Computed values

With PBEsol, we obtain for Hf2 Mo1 N3 (space group Immm, no. 71) (remark: without LO-TO splitting) a top optical phonon of 549 cm⁻¹.

With LDA, we obtain for Kr (space group Pm-3n) (remark: without LO-TO splitting) a top optical phonon of 100 cm⁻¹.

Calculations on Ag1 N1 Ni3 (space group Pm-3m, no. 221) (under biaxial strain of +3% in the (001) plane, other dimensions fixed) with HSE06 (remark: without LO-TO splitting) yield a top optical phonon of 565 cm⁻¹.

Calculations on P2 Pb1 Zn1 (space group I-42d, no. 122) with r²SCAN (remark: without LO-TO splitting) yield a top optical phonon of 333 cm⁻¹.

With PBEsol, we obtain for Sr2Zn3O5 (space group Immm) (remark: without LO-TO splitting) a top optical phonon of 601 cm⁻¹.

With HSE06, we obtain for Si1 Ti1 Zn2 (space group P4/mmm, no. 123) (+1% (001) biaxial strain) (remark: without LO-TO splitting) a top optical phonon of 317 cm⁻¹.

With PET-MAD-S 1.6 (machine-learned potential), we obtain for A15 V3Sn (remark: without LO-TO splitting) a top optical phonon of 262 cm⁻¹.

With PBEsol, we obtain for CdTiBr6 (space group R-3) (remark: without LO-TO splitting) a top optical phonon of 227 cm⁻¹.

Calculations on Mn1 Pd5 (space group Cmmm, no. 65) with PBEsol (remark: without LO-TO splitting) yield a top optical phonon of 224 cm⁻¹.

Calculations on Li2MgHgBi2 (space group P-4m2) with PBEsol (remark: without LO-TO splitting) yield a top optical phonon of 288 cm⁻¹.

With MACE-MPA-0 (machine-learned potential), we obtain for Al3 Co1 Ni1 Pt1 (space group P4mm, no. 99) (remark: without LO-TO splitting) a top optical phonon of 341 cm⁻¹.

With PBEsol, we obtain for Mg2 Se2 Te3 Zn3 (space group R3m, no. 160) (remark: without LO-TO splitting) a top optical phonon of 298 cm⁻¹.

Calculations on Al1 Ga2 N3 (space group P3m1, no. 156) with PBEsol (remark: without LO-TO splitting) yield a top optical phonon of 746 cm⁻¹.

With MACE-MPA-0 (machine-learned potential), we obtain for In1 La1 S2 (space group P63/mmc, no. 194) (remark: without LO-TO splitting) a top optical phonon of 258 cm⁻¹.

Calculations on Al1 F5 Mn1 (space group Immm, no. 71) (+2.4% (100) biaxial strain) with CHGNet 0.3.0 (machine-learned potential) (remark: without LO-TO splitting) yield a top optical phonon of 616 cm⁻¹.

Calculations on Ac1 Al1 K2 Se4 (space group P2/m, no. 10) with r²SCAN (remark: without LO-TO splitting) yield a top optical phonon of 246 cm⁻¹.